First-principles data

barium hafnium fluoride (BaHfF$_{6}$) (Fm$\bar{3}$m) by r²SCAN → cell volume per atom 24.4 Å3/atom
Au13Si2 (P-1) by r²SCAN → cell volume per atom 18.1 Å3/atom
Ca-Zn-Al compound Ca$_{2}$Zn$_{5}$Al$_{3}$ (P$\bar{4}$m2) by r²SCAN → cell volume per atom 19.3 Å3/atom
Cs$_{5}$AsSe$_{4}$Cl$_{2}$ (Amm2) by r²SCAN+rVV10 → cell volume per atom 41.2 Å3/atom